Relaxed structures from a DFT study of interstitial H near the interface of SiO2 on Si0.75Ge0.25(110) strained to Si

They can include metastable forms and reference structures, such as a clean host or a free molecule. Learned potentials proposed many of the starting structures, and made any amorphous part.

A periodic cell (Ge24H7O73Si128, charge +1), relaxed in r2SCAN:
232
Lattice="10.8886 0 0 0 11.5491 0 -0.1192 0.8476 31.2664" pbc="T T T"
Si 1.515 4.094 0.55
Si 1.5 0.319 0.616
Si 7.939 2.156 0.631
Si 7.971 6.074 0.63
Si 1.472 7.896 0.643
Si 2.869 6.033 0.679
Si 2.733 9.879 0.696
Si 2.905 2.2 0.773
Si 6.691 4.13 0.835
Si 6.717 8.031 0.838
Si 8.08 9.93 0.805
Si 6.64 0.211 0.851
Si 0.014 0.301 2.504
Si 9.506 2.2 2.45
Si 0.027 4.119 2.455
Si 9.505 6.023 2.46
Ge 0.024 7.95 2.561
Si 9.55 9.923 2.617
Si 4.04 6.046 2.709
Si 3.998 9.902 2.685
Si 5.356 0.244 2.78
Si 4.055 2.178 2.786
Ge 5.411 4.119 2.807
Ge 5.404 7.993 2.79
Si 1.251 0.269 4.537
Si 8.171 2.192 4.457
Si 1.297 4.159 4.485
Si 8.21 6.043 4.488
Si 6.796 0.288 4.611
Ge 2.623 2.198 4.642
Si 2.678 6.046 4.598
Si 1.31 7.943 4.597
Ge 2.655 9.9 4.628
Ge 8.195 9.903 4.596
Si 6.868 4.128 4.653
Si 6.836 7.946 4.665
Si 10.863 0.246 6.502
Ge 9.48 2.171 6.469
Si 5.482 4.145 6.548
Ge -0.008 4.151 6.487
Si 4.095 6.044 6.496
Si 9.51 6.088 6.458
Si -0.015 7.981 6.535
Si 5.47 0.259 6.553
Ge 4.089 2.209 6.585
Si 5.447 7.972 6.564
Si 4.095 9.9 6.554
Si 9.524 9.891 6.572
Ge 8.137 6.063 8.415
Ge 1.359 0.271 8.462
Si 6.806 0.27 8.48
Si 2.715 2.224 8.525
Si 8.142 2.192 8.456
Si 1.349 4.11 8.47
Si 6.791 4.103 8.484
Ge 2.731 6.052 8.463
Si 1.354 7.998 8.456
Si 6.766 8.01 8.519
Si 2.751 9.878 8.491
Si 8.161 9.902 8.49
Si 9.504 2.194 10.383
Si 0.009 4.089 10.402
Ge 5.432 4.128 10.448
Si 4.097 6.09 10.416
Ge 9.563 6.066 10.39
Si 0.03 8.025 10.405
Si 9.531 9.909 10.405
Si -0.015 11.829 10.43
Ge 5.421 11.822 10.434
Si 4.027 2.208 10.459
Si 5.445 7.993 10.471
Si 4.054 9.871 10.458
Si 8.145 2.202 12.308
Si 1.344 4.108 12.344
Ge 2.703 6.069 12.341
Si 2.713 2.195 12.401
Si 6.793 4.103 12.407
Ge 8.141 6.06 12.368
Si 1.342 8.029 12.363
Si 6.758 8.003 12.433
Si 2.733 9.912 12.41
Ge 8.171 9.911 12.373
Si 1.369 11.818 12.35
Si 6.786 11.847 12.394
Ge 9.531 2.229 14.236
Si 4.091 2.187 14.322
Si 5.457 4.096 14.342
Si 0.026 4.157 14.283
Ge 4.114 6.08 14.332
Si 9.55 6.072 14.288
Si -0.03 7.994 14.27
Ge 0.033 11.8 14.333
Si 5.453 11.825 14.333
Si 5.448 8.042 14.399
Si 4.051 9.931 14.389
Si 9.505 9.885 14.357
Si 1.461 4.108 16.147
Ge 8.123 6.097 16.194
Si 2.797 2.18 16.271
Ge 8.218 2.207 16.256
Si 6.77 4.115 16.295
Si 2.735 6.036 16.263
Ge 1.323 7.992 16.285
Si 8.126 9.894 16.265
Si 6.79 11.832 16.274
Si 1.361 11.868 16.321
Si 6.706 8.032 16.412
Si 2.723 9.949 16.376
Si 10.534 8.007 17.972
Si 0.226 4.168 18.089
Si 9.561 5.913 18.116
Si 4.13 2.187 18.224
Si 9.652 2.343 18.175
Si 4.018 6.004 18.219
Si 9.438 10.04 18.232
Si 5.471 11.799 18.222
Si 5.442 4.128 18.254
Si 0.003 11.871 18.265
Si 5.288 7.95 18.383
Si 4.008 9.981 18.39
H 3.218 2.165 19.405
O 8.594 2.765 19.364
O 8.58 5.517 19.365
O 1.086 4.288 19.497
O 6.367 4.137 19.628
O 3.087 6.007 19.575
O 8.531 10.113 19.589
O 0.912 11.676 19.617
O 6.443 11.736 19.551
O 6.088 7.669 19.813
O 3.143 10.292 19.771
Si 7.948 4.133 19.954
Si 1.884 5.357 20.431
Si 1.754 10.642 20.546
Si 7.419 10.865 20.497
O 0.974 9.232 20.702
O 0.889 6.551 20.857
H 9.772 7.999 21.159
Si 6.091 8.187 21.344
O 6.638 9.711 21.312
O 8.302 4.114 21.497
Si 0.321 7.948 21.479
O 8.091 11.89 21.542
O 2.46 4.588 21.716
O 4.608 8.228 22.008
O 1.899 11.364 21.976
O 6.967 7.202 22.305
O 2.995 2.098 22.493
O 4.904 3.948 22.561
Si 3.305 3.673 22.728
H 0.632 8.014 22.913
Si 7.677 0.832 23.032
O 6.585 2.012 22.988
Si 8.715 4.592 22.966
O 9.174 6.157 23.02
Si 2.042 0.952 23.132
O 9.95 3.71 23.484
Si 8.079 7.267 23.502
O 0.662 1.645 23.62
Si 6.051 3.408 23.589
Si 4.429 8.339 23.621
O 8.399 8.862 23.661
O 8.989 1.278 23.829
O 7.331 4.383 23.8
O 6.981 11.155 23.786
O 3.191 9.288 23.989
Si 10.194 2.275 24.204
O 4.095 6.859 24.207
O 2.901 3.992 24.271
O 5.811 8.909 24.259
Si 7.214 9.709 24.424
O 2.694 11.792 24.438
O 0.783 10.126 24.845
O 5.324 3.259 25.034
Si 2.386 10.29 24.983
O 7.812 6.837 25.057
H 0.325 9.308 25.054
Si 3.876 3.776 25.559
Si 3.59 6.687 25.745
O 10.146 2.525 25.808
O 1.987 6.945 25.838
O 7.598 9.928 25.976
O 10.282 7.161 26.117
O 9.079 4.875 26.328
O 3.981 5.218 26.295
Si 8.809 6.47 26.289
O 3.264 2.664 26.536
O 2.868 10.036 26.512
H 6.669 12.256 26.503
O 4.348 7.836 26.579
Si 0.797 7.031 26.927
Si 9.468 3.435 26.965
Si 6.769 10.887 27.009
O 5.313 10.254 27.188
Si 4.066 9.266 27.287
O 8.127 2.796 27.619
O 8.141 7.036 27.639
O 1.367 1.311 27.799
O 0.866 5.765 27.898
O 1.012 8.317 27.87
Si 2.645 2.277 27.963
O 10.471 3.589 28.228
O 7.477 10.871 28.461
O 9.862 12.029 28.552
O 2.174 3.634 28.722
O 9.687 9.425 28.71
Si 0.791 4.465 28.834
O 3.848 8.879 28.847
O 3.73 1.479 28.865
O 7.378 4.949 28.923
Si 7.451 3.349 28.986
Si 7.426 6.547 28.996
Si 0.535 12.125 28.968
O 5.929 2.833 29.069
O 5.922 7.148 29.078
Si 0.363 9.183 29.055
O 1.113 10.618 29.133
Si 8.937 10.808 29.1
Si 4.767 7.987 29.849
Si 4.804 2.062 29.923
O 8.308 2.906 30.303
O 8.322 6.978 30.291
O 0.657 1.335 30.397
O 0.551 4.869 30.382
O 0.494 8.501 30.513
O 3.789 6.973 30.654
O 8.877 10.899 30.707
O 5.524 0.903 30.789
H 3.564 10.745 30.827
O 4.01 3.057 30.923
O 5.514 9 30.862
H 5.594 5.027 30.988

A periodic cell (Ge24H7O73Si128, charge -1), relaxed in r2SCAN:
232
Lattice="10.8886 0 0 0 11.5491 0 -0.1192 0.8476 31.2664" pbc="T T T"
Si 1.5 4.096 0.531
Si 1.492 0.325 0.61
Si 7.931 2.159 0.625
Si 7.964 6.079 0.621
Si 1.46 7.901 0.633
Si 2.856 6.035 0.673
Si 2.724 9.883 0.694
Si 6.626 0.216 0.839
Si 2.896 2.206 0.763
Si 6.681 4.134 0.825
Si 6.709 8.036 0.831
Si 8.072 9.938 0.792
Si 9.49 2.202 2.448
Si 0.014 4.12 2.444
Si 0.001 0.303 2.495
Si 9.49 6.025 2.454
Ge 0.011 7.952 2.551
Si 9.533 9.926 2.609
Si 4.022 6.048 2.705
Si 3.984 9.906 2.685
Si 5.344 0.25 2.77
Si 4.04 2.183 2.778
Ge 5.4 4.124 2.799
Ge 5.391 7.996 2.783
Si 1.232 0.271 4.535
Si 8.156 2.194 4.459
Si 1.278 4.16 4.482
Si 8.195 6.044 4.486
Si 6.778 0.291 4.608
Ge 2.608 2.2 4.638
Si 2.662 6.047 4.596
Si 1.292 7.945 4.592
Ge 2.639 9.903 4.627
Ge 8.178 9.905 4.593
Si 6.85 4.13 4.65
Si 6.817 7.946 4.663
Si 10.845 0.246 6.504
Ge 9.459 2.171 6.476
Si 5.463 4.145 6.549
Ge 10.862 4.152 6.489
Si 4.072 6.043 6.5
Si 9.487 6.089 6.461
Si 10.855 7.981 6.53
Si 5.451 0.259 6.553
Ge 4.067 2.209 6.587
Si 5.427 7.972 6.564
Si 4.074 9.9 6.556
Si 9.503 9.891 6.573
Ge 8.117 6.062 8.423
Ge 1.334 0.268 8.471
Si 6.781 0.268 8.485
Si 2.692 2.222 8.53
Si 8.118 2.191 8.466
Si 1.325 4.109 8.48
Si 6.765 4.103 8.489
Ge 2.71 6.052 8.471
Si 1.328 7.997 8.455
Si 6.74 8.006 8.521
Si 2.731 9.875 8.495
Si 8.138 9.9 8.493
Si 9.48 2.189 10.396
Si -0.02 4.088 10.413
Si 4.066 6.086 10.432
Ge 9.532 6.063 10.405
Si 0.011 8.019 10.406
Si 9.503 9.899 10.413
Ge 5.396 11.819 10.443
Si 10.844 11.82 10.442
Si 3.999 2.204 10.467
Ge 5.408 4.125 10.457
Si 5.422 7.988 10.478
Si 4.026 9.865 10.467
Si 8.126 2.194 12.329
Si 2.667 2.189 12.4
Si 1.308 4.105 12.361
Si 6.772 4.095 12.414
Ge 2.668 6.069 12.357
Ge 8.127 6.052 12.399
Si 1.295 8.023 12.376
Si 6.736 7.994 12.437
Si 2.698 9.901 12.416
Ge 8.153 9.903 12.39
Si 1.331 11.806 12.369
Si 6.766 11.837 12.401
Si 4.049 2.173 14.308
Ge 9.511 2.221 14.268
Si 5.415 4.078 14.334
Si 0 4.158 14.313
Ge 4.087 6.071 14.345
Si 9.521 6.074 14.326
Si -0.027 7.985 14.317
Si 5.41 11.825 14.326
Si 5.416 8.037 14.397
Si 4.016 9.922 14.395
Si 9.475 9.859 14.38
Ge 0.004 11.78 14.365
Si 1.457 4.107 16.172
Ge 8.095 6.065 16.245
Si 2.77 2.168 16.268
Ge 8.189 2.197 16.289
Si 6.739 4.109 16.265
Si 2.688 6.07 16.262
Si 8.097 9.899 16.292
Si 6.76 11.812 16.253
Ge 1.218 7.976 16.363
Si 6.69 8.02 16.386
Si 2.673 9.895 16.37
Si 1.345 11.845 16.36
Si 0.17 4.238 18.08
Si 9.573 6.05 18.092
Si 4.122 2.184 18.215
Si 9.677 2.339 18.193
Si 5.424 4.137 18.227
Si 3.989 6.01 18.21
Si 9.467 9.87 18.186
Si 5.443 11.783 18.202
Si -0.064 11.783 18.285
Si 5.27 7.948 18.355
Si -0.035 7.98 18.414
Si 3.971 9.968 18.376
H 3.19 2.166 19.384
O 8.625 2.789 19.39
O 8.635 5.552 19.383
O 1.005 4.392 19.518
O 6.44 11.703 19.519
O 6.392 4.166 19.573
O 3.082 6.021 19.587
O 8.53 10.049 19.556
O 0.814 11.543 19.668
O 6.091 7.673 19.788
O 3.117 10.279 19.768
Si 7.972 4.179 19.919
Si 7.44 10.831 20.437
Si 1.905 5.357 20.462
Si 1.768 10.632 20.607
H 9.847 7.96 21.121
O 1.142 9.25 21.125
O 1.063 6.499 21.213
Si 6.109 8.189 21.311
O 6.653 9.712 21.313
O 8.235 4.15 21.497
O 8.103 11.874 21.488
O 2.562 4.436 21.617
Si 0.355 7.913 21.584
O 4.63 8.22 21.993
O 1.99 11.502 21.954
O 6.98 7.211 22.295
O 3.197 2.086 22.649
O 5.011 3.996 22.578
Si 3.416 3.686 22.725
Si 8.739 4.599 22.937
Si 7.742 0.829 22.977
O 6.651 2.012 23.004
O 9.189 6.162 23.021
H 0.379 7.958 23.068
Si 2.137 0.989 23.174
O 10 3.726 23.419
Si 8.097 7.275 23.481
Si 6.126 3.409 23.607
Si 4.459 8.342 23.597
O 9.094 1.268 23.725
O 0.77 1.726 23.65
O 8.424 8.867 23.656
O 7.062 11.177 23.789
O 7.415 4.357 23.861
O 3.209 9.275 23.972
Si 10.248 2.302 24.151
O 2.976 4.092 24.246
O 4.144 6.868 24.213
O 5.823 8.947 24.244
H 0.483 9.284 24.294
Si 7.241 9.719 24.407
O 2.697 11.765 24.49
O 0.804 9.957 24.906
O 5.364 3.26 25.044
O 7.811 6.854 25.043
Si 2.393 10.249 24.977
Si 3.918 3.808 25.541
Si 3.623 6.696 25.741
O 10.125 2.545 25.761
O 2.019 6.945 25.834
O 7.592 9.921 25.974
O 10.285 7.146 26.104
O 9.058 4.885 26.327
O 4.032 5.235 26.31
Si 8.806 6.481 26.27
O 3.26 2.696 26.496
O 2.878 10.033 26.514
H 6.653 12.252 26.477
O 4.375 7.845 26.583
Si 9.465 3.443 26.934
Si 0.806 7.051 26.895
Si 6.768 10.89 26.995
O 5.318 10.259 27.224
Si 4.071 9.268 27.29
O 8.136 2.796 27.613
O 8.137 7.048 27.626
O 1.379 1.321 27.775
Si 2.654 2.297 27.925
O 0.875 5.78 27.875
O 1.016 8.318 27.863
O 10.483 3.593 28.189
O 7.488 10.903 28.444
O 9.874 12.044 28.542
O 2.18 3.646 28.694
O 9.689 9.442 28.699
O 3.744 1.501 28.825
Si 0.795 4.478 28.801
O 3.837 8.87 28.847
O 7.394 4.955 28.915
Si 0.549 12.136 28.948
Si 7.462 3.356 28.977
Si 7.429 6.555 28.983
Si 0.367 9.192 29.034
O 5.936 2.85 29.066
O 5.919 7.142 29.076
O 1.121 10.627 29.112
Si 8.943 10.827 29.086
Si 4.762 7.982 29.845
Si 4.802 2.074 29.903
O 8.313 2.91 30.298
O 8.319 6.989 30.282
O 0.672 1.343 30.377
O 0.55 4.87 30.354
O 0.489 8.518 30.498
O 3.788 6.969 30.654
O 8.873 10.915 30.695
O 5.515 0.911 30.77
H 3.552 10.751 30.823
O 3.996 3.059 30.903
O 5.509 9.002 30.85
H 5.59 5.026 30.973

A periodic cell (Ge24H7O73Si128, charge +1), relaxed in r2SCAN:
232
Lattice="10.8886 0 0 0 11.5491 0 -0.1192 0.8476 31.2664" pbc="T T T"
Si 1.519 4.127 0.536
Si 1.476 0.336 0.635
Si 7.922 2.167 0.647
Si 7.964 6.08 0.634
Si 2.855 6.071 0.7
Si 1.444 7.921 0.716
Si 2.713 9.897 0.727
Si 2.891 2.211 0.758
Si 6.67 4.142 0.843
Si 8.075 9.946 0.831
Si 6.625 0.216 0.862
Si 6.725 8.043 0.867
Si 0.017 4.129 2.444
Si -0.004 0.318 2.52
Si 9.487 2.215 2.462
Si 9.491 6.029 2.467
Ge -0.002 7.961 2.614
Si 9.537 9.94 2.64
Si 4.031 6.063 2.722
Si 3.985 9.918 2.707
Si 5.337 0.264 2.786
Si 4.032 2.196 2.78
Ge 5.394 4.133 2.817
Ge 5.394 8.009 2.804
Si 8.154 2.205 4.472
Si 1.279 4.168 4.484
Si 8.192 6.05 4.496
Si 1.234 0.282 4.55
Si 6.775 0.304 4.62
Ge 2.607 2.211 4.645
Si 2.661 6.055 4.608
Si 1.295 7.952 4.634
Ge 2.637 9.912 4.645
Ge 8.173 9.918 4.612
Si 6.848 4.138 4.664
Si 6.821 7.956 4.679
Si 10.843 0.255 6.514
Ge 9.46 2.179 6.484
Ge 10.861 4.159 6.49
Si 4.073 6.05 6.509
Si 9.489 6.095 6.468
Si 5.448 0.268 6.562
Ge 4.068 2.217 6.591
Si 5.461 4.152 6.559
Si 5.425 7.979 6.573
Si 10.851 7.988 6.564
Si 4.075 9.908 6.568
Si 9.504 9.901 6.586
Ge 8.114 6.069 8.424
Ge 1.337 0.275 8.473
Si 6.782 0.274 8.491
Si 2.692 2.228 8.53
Si 8.116 2.197 8.469
Si 1.326 4.114 8.475
Si 6.766 4.109 8.494
Ge 2.707 6.057 8.475
Si 1.329 8.003 8.485
Si 6.741 8.012 8.524
Si 2.728 9.882 8.503
Si 8.135 9.906 8.501
Si 9.48 2.194 10.392
Si -0.022 4.092 10.403
Si 4.067 6.091 10.431
Ge 9.535 6.068 10.398
Si 0.007 8.025 10.436
Si 9.505 9.907 10.416
Ge 5.396 11.822 10.445
Si 10.844 11.826 10.437
Si 4.003 2.208 10.464
Ge 5.407 4.131 10.458
Si 5.419 7.993 10.474
Si 4.027 9.87 10.47
Si 8.125 2.197 12.321
Si 1.308 4.106 12.344
Si 2.668 2.193 12.392
Si 6.776 4.1 12.408
Ge 2.665 6.069 12.352
Ge 8.127 6.059 12.383
Si 1.298 8.025 12.409
Si 6.738 7.997 12.425
Si 2.696 9.905 12.417
Ge 8.153 9.905 12.387
Si 1.334 11.811 12.358
Si 6.768 11.84 12.399
Si 4.05 2.178 14.297
Ge 9.511 2.219 14.253
Si 5.417 4.078 14.323
Si -0.004 4.156 14.288
Ge 4.09 6.071 14.329
Si 9.519 6.068 14.31
Ge 0.008 11.785 14.348
Si 5.408 11.829 14.319
Si -0.04 7.986 14.355
Si 5.415 8.037 14.377
Si 4.024 9.924 14.384
Si 9.475 9.872 14.379
Si 1.449 4.105 16.139
Ge 8.064 6.057 16.199
Si 2.771 2.176 16.253
Ge 8.186 2.19 16.27
Si 6.729 4.091 16.259
Si 2.721 6.04 16.267
Si 8.064 9.914 16.266
Si 6.734 11.828 16.258
Si 1.359 11.854 16.329
Ge 1.302 7.978 16.359
Si 6.68 8.022 16.365
Si 2.71 9.925 16.379
Si 0.17 4.196 18.043
Si 9.501 5.941 18.055
Si 4.093 2.186 18.211
Si 9.658 2.323 18.17
Si 5.431 4.107 18.224
Si 4.029 5.991 18.206
Si 10.65 7.981 18.24
Si 9.411 9.991 18.163
Si -0.026 11.818 18.247
Si 5.433 11.804 18.22
Si 5.293 7.946 18.339
Si 3.995 9.965 18.389
H 3.168 2.181 19.387
O 8.632 2.742 19.399
O 8.609 5.496 19.381
O 1.028 4.338 19.465
O 6.43 11.765 19.539
O 6.377 4.102 19.586
O 3.104 5.984 19.575
O 8.575 10.19 19.583
O 0.835 11.561 19.642
O 6.173 7.69 19.741
O 3.098 10.219 19.777
Si 7.954 4.117 19.929
Si 1.894 5.327 20.408
Si 0.255 7.9 20.513
Si 7.442 10.919 20.461
Si 1.742 10.609 20.579
O 1.003 6.536 21.015
O 1.036 9.228 21.063
H 9.82 7.921 21.169
Si 6.217 8.199 21.261
O 6.698 9.739 21.289
O 8.214 4.108 21.504
O 2.466 4.47 21.648
O 8.046 11.956 21.551
O 4.753 8.188 21.985
O 1.924 11.402 21.983
O 7.125 7.24 22.22
O 3.059 2.062 22.622
O 4.911 3.952 22.584
Si 3.315 3.661 22.719
Si 8.686 4.593 22.942
O 9.239 6.123 23.019
Si 7.646 0.819 23.059
Si 1.988 0.975 23.133
O 6.545 1.99 23.138
O 9.894 3.687 23.474
Si 8.191 7.283 23.452
O 0.605 1.682 23.554
Si 6.042 3.435 23.638
Si 4.635 8.376 23.576
O 8.577 8.866 23.656
O 7.32 4.409 23.824
O 6.996 11.087 23.778
O 8.965 1.231 23.879
H 0.771 9.317 23.85
O 3.647 9.585 23.948
Si 10.147 2.274 24.199
O 2.865 4.057 24.241
O 4.018 6.986 24.191
O 6.044 8.733 24.276
Si 7.366 9.672 24.421
O 2.424 11.776 24.521
O 1.197 9.307 24.718
Si 2.569 10.245 24.934
O 7.861 6.855 25.008
O 5.285 3.375 25.085
H 1.607 7.986 25.182
Si 3.799 3.817 25.547
Si 3.602 6.755 25.724
O 10.148 2.53 25.806
O 1.91 7.153 25.774
O 7.723 9.938 25.974
O 10.255 7.133 26.199
O 9.042 4.865 26.322
O 3.805 5.28 26.287
Si 8.761 6.453 26.287
H 6.753 0.716 26.448
O 3.197 2.69 26.51
O 2.876 10.011 26.5
O 4.333 7.844 26.615
Si 9.469 3.439 26.965
Si 0.73 7.041 27.022
O 5.359 10.268 27.039
Si 6.837 10.899 26.959
Si 4.117 9.31 27.294
O 8.15 2.789 27.644
O 8.067 7.03 27.616
O 1.364 1.284 27.803
O 1.074 5.693 27.771
Si 2.648 2.244 27.957
O 0.996 8.268 27.993
O 10.495 3.649 28.202
O 7.46 10.873 28.446
O 9.853 12.021 28.547
O 9.662 9.424 28.731
O 3.767 1.448 28.811
O 2.196 3.58 28.756
Si 0.851 4.463 28.815
O 7.347 4.948 28.906
O 3.912 8.976 28.85
Si 7.45 3.35 29.001
Si 7.388 6.545 29.001
Si 0.521 12.12 28.984
O 5.934 2.816 29.063
O 5.886 7.154 29.082
Si 0.321 9.191 29.14
O 1.097 10.609 29.147
Si 8.912 10.817 29.112
Si 4.808 2.037 29.911
Si 4.77 8.03 29.873
O 8.31 2.929 30.316
O 0.599 4.963 30.323
O 8.297 6.98 30.278
O 0.639 1.338 30.401
O 3.741 7.05 30.641
O 0.426 8.536 30.598
O 8.849 10.923 30.71
O 5.529 0.885 30.78
H 3.527 10.745 30.843
O 3.989 3.023 30.894
O 5.539 9.027 30.872
H 5.575 5.038 30.99

A periodic cell (Ge24H7O73Si128, charge +1), relaxed in r2SCAN:
232
Lattice="10.8886 0 0 0 11.5491 0 -0.1192 0.8476 31.2664" pbc="T T T"
Si 1.502 4.079 0.545
Si 1.502 0.332 0.598
Si 7.935 2.161 0.619
Si 7.969 6.084 0.614
Si 1.467 7.901 0.604
Si 2.858 6.025 0.655
Si 2.73 9.882 0.676
Si 6.62 0.225 0.839
Si 2.916 2.205 0.774
Si 6.686 4.141 0.819
Si 6.706 8.043 0.819
Si 8.07 9.947 0.782
Si 9.494 2.204 2.443
Si 9.495 6.03 2.449
Si 0.01 0.301 2.486
Si 0.02 4.117 2.451
Ge 0.021 7.951 2.535
Si 9.537 9.928 2.598
Si 4.022 6.051 2.694
Si 3.98 9.908 2.673
Si 5.348 0.241 2.776
Si 4.052 2.186 2.788
Ge 5.411 4.123 2.794
Ge 5.396 7.992 2.778
Si 8.161 2.189 4.447
Si 1.235 0.274 4.524
Si 1.281 4.165 4.48
Si 8.204 6.043 4.477
Si 6.783 0.289 4.607
Ge 2.615 2.195 4.64
Si 6.855 4.135 4.649
Si 2.67 6.045 4.588
Si 1.292 7.948 4.584
Ge 2.647 9.895 4.622
Ge 8.19 9.898 4.584
Si 6.819 7.95 4.658
Si 10.853 0.238 6.495
Ge 9.461 2.174 6.465
Ge -0.019 4.144 6.485
Si 5.47 4.141 6.544
Si 4.075 6.047 6.494
Si 9.492 6.093 6.452
Si -0.023 7.974 6.533
Si 5.458 0.252 6.55
Ge 4.072 2.211 6.584
Si 5.435 7.967 6.561
Si 4.075 9.901 6.553
Si 9.508 9.891 6.567
Ge 8.127 6.056 8.412
Ge 1.337 0.272 8.463
Si 6.785 0.268 8.482
Si 2.703 2.215 8.526
Si 8.128 2.183 8.458
Si 1.328 4.111 8.474
Si 6.77 4.105 8.484
Ge 2.717 6.045 8.464
Si 1.33 7.999 8.469
Si 6.745 8.009 8.518
Si 2.736 9.87 8.493
Si 8.148 9.892 8.489
Si 9.483 2.189 10.387
Si -0.012 4.08 10.405
Si 4.071 6.088 10.425
Ge 9.536 6.064 10.395
Si 0.017 8.013 10.428
Si 9.507 9.902 10.411
Si -0.034 11.814 10.435
Ge 5.407 11.808 10.441
Si 4.007 2.204 10.464
Ge 5.419 4.118 10.454
Si 5.43 7.982 10.474
Si 4.027 9.867 10.466
Si 8.133 2.188 12.319
Si 1.315 4.103 12.35
Si 2.68 2.183 12.397
Si 6.776 4.097 12.415
Ge 8.133 6.049 12.382
Ge 2.679 6.058 12.35
Si 1.304 8.02 12.406
Si 6.739 7.995 12.435
Si 2.706 9.895 12.42
Ge 8.161 9.895 12.385
Si 1.338 11.808 12.36
Si 6.769 11.838 12.401
Si 4.051 2.172 14.31
Ge 9.513 2.22 14.254
Si 0.007 4.148 14.297
Si 5.425 4.068 14.338
Ge 4.096 6.067 14.333
Si 9.524 6.065 14.309
Si 5.416 11.821 14.324
Si -0.027 7.976 14.355
Si 5.426 8.029 14.397
Si 4.026 9.92 14.394
Si 9.483 9.867 14.375
Ge 0.015 11.779 14.353
Si 1.451 4.099 16.157
Ge 8.077 6.052 16.199
Si 2.774 2.166 16.271
Ge 8.199 2.191 16.275
Si 6.734 4.093 16.279
Si 2.726 6.031 16.264
Si 8.079 9.905 16.26
Si 1.346 11.848 16.344
Si 6.752 11.827 16.254
Ge 1.302 7.973 16.369
Si 6.69 8.019 16.393
Si 2.708 9.921 16.382
Si 0.187 4.193 18.081
Si 9.516 5.943 18.058
Si 4.108 2.18 18.225
Si 9.66 2.326 18.189
Si 4.027 5.994 18.209
Si 9.407 9.961 18.174
Si 5.449 11.796 18.212
Si 5.438 4.11 18.258
Si 10.668 7.971 18.26
Si -0.042 11.807 18.275
Si 5.287 7.944 18.375
Si 3.998 9.973 18.389
O 8.583 5.511 19.347
H 3.179 2.158 19.393
O 8.607 2.757 19.379
O 1.046 4.338 19.492
O 3.077 6.013 19.548
O 8.505 10.076 19.549
O 6.444 11.736 19.519
O 6.379 4.115 19.616
O 0.853 11.58 19.633
O 6.095 7.669 19.8
O 3.124 10.276 19.76
Si 7.962 4.136 19.951
Si 1.91 5.343 20.438
Si 0.277 7.926 20.55
Si 7.42 10.854 20.459
Si 1.774 10.652 20.598
O 0.998 6.543 21.02
O 1.082 9.253 21.011
H 9.834 7.968 21.18
Si 6.101 8.191 21.332
O 6.624 9.723 21.295
O 8.315 4.142 21.496
O 8.102 11.885 21.49
O 2.535 4.518 21.659
O 4.619 8.211 21.997
O 1.974 11.475 21.957
O 6.993 7.222 22.293
O 3.135 2.108 22.566
O 4.993 3.991 22.551
Si 3.399 3.696 22.725
Si 7.738 0.843 22.985
O 6.661 2.038 22.976
Si 8.759 4.62 22.958
O 9.205 6.186 23.016
Si 2.121 0.998 23.161
O 9.996 3.736 23.468
Si 8.109 7.291 23.487
O 0.758 1.72 23.65
Si 6.12 3.427 23.587
Si 4.437 8.344 23.607
O 9.094 1.269 23.716
O 8.414 8.887 23.656
O 7.394 4.401 23.819
O 7.038 11.189 23.774
O 3.187 9.278 23.971
Si 10.243 2.296 24.175
O 4.122 6.87 24.219
O 5.811 8.954 24.232
O 2.986 4.064 24.253
Si 7.224 9.735 24.406
O 2.731 11.789 24.459
O 0.794 10.129 24.836
H 0.351 9.282 24.911
O 5.376 3.266 25.024
O 7.828 6.87 25.046
Si 2.397 10.284 24.968
Si 3.933 3.802 25.549
O 10.08 2.483 25.784
Si 3.635 6.689 25.76
O 2.033 6.928 25.898
H 0.968 4.339 26.023
O 7.575 9.946 25.971
O 10.304 7.136 26.113
O 9.04 4.877 26.312
O 4.063 5.231 26.311
Si 8.818 6.475 26.27
H 6.625 0.725 26.473
O 3.326 2.676 26.519
O 2.887 10.031 26.497
O 4.397 7.849 26.58
Si 9.479 3.449 26.933
Si 0.809 7.042 26.942
Si 6.755 10.915 26.997
O 5.315 10.269 27.249
Si 4.074 9.269 27.284
O 8.141 2.808 27.617
O 8.153 7.044 27.629
O 1.375 1.356 27.777
O 1 8.394 27.805
Si 2.654 2.327 27.928
O 0.834 5.899 28.069
O 10.465 3.621 28.213
O 7.486 10.939 28.442
O 9.874 12.076 28.548
O 2.184 3.687 28.686
O 9.684 9.471 28.708
Si 0.784 4.49 28.825
O 3.826 8.861 28.842
O 3.716 1.522 28.863
O 7.396 4.961 28.948
Si 0.55 12.166 28.944
Si 7.468 3.36 28.975
Si 7.439 6.56 28.981
Si 0.367 9.224 29.015
O 5.941 2.85 29.075
O 5.929 7.15 29.077
O 1.12 10.657 29.126
Si 8.94 10.86 29.081
Si 4.76 7.979 29.832
Si 4.801 2.087 29.909
O 8.315 2.907 30.303
O 8.324 7.006 30.285
O 0.675 1.368 30.383
O 0.529 4.792 30.405
O 0.508 8.519 30.469
O 3.795 6.959 30.65
O 8.867 10.946 30.695
O 5.504 0.918 30.784
H 3.571 10.758 30.817
O 4.02 3.081 30.927
O 5.497 8.998 30.854
H 5.584 5.032 30.978
